Crystal	Space group	System	Method	Remark	Result
Ge2BiSbS5	R3m	neutral Sb-on-Bi antisite, 36-atom cell, from the pure elements	LAK	doubtful: it includes the strain energy of another functional's geometry	formation enthalpy 0.08 eV
WSeTe	-	2D form	HSEsol	-	calculated band gap 1.94 eV
(100) orthorhombic TiAl2 surface	Cmmm	5.9 Å film	PBE	-	workfunction 4.18 eV
monoclinic ordered GeS0.4Te0.6	Cm	neutral V_Te (site 1 of 3), 30-atom cell	RPBE	-	calculated gap between the highest occupied and lowest unoccupied levels 0.120 eV
(110) tetragonal WMoGeSi3 surface	P4mm	6.8 Å film	PBEsol	-	average nearest-neighbour interatomic distance 2.531 Å; film thickness (nucleus to nucleus) 4.875 Å; min. internuclear distance 2.482 Å
hexagonal ZrTi5	P-6m2	-	AM05	-	DOS within ~0.4 eV of E_F 1.215 states/eV per atom
tetragonal TaTeF2	P4/mmm	As_Te, 1 in 8	PBEsol	-	DOS within ~0.4 eV of E_F 0.504 states/eV per atom
(110) tetragonal silver gallium sulfide surface	-	4.1 Å film	PBE+D3	-	ionization potential 6.27 eV